Computed values

At the r²SCAN level, TaMo2 in I4/mmm shows an enthalpy of formation of -0.19 eV per atom.